Simulation summary

We ran r2SCAN meta-GGA on monoclinic Ag1 Ga1 P2 S2 Se4 [#5] and found that its hole effective mass mh* harmonically averaged over directions is 1.026 m0 and its median optical transition energy is 5.153 eV.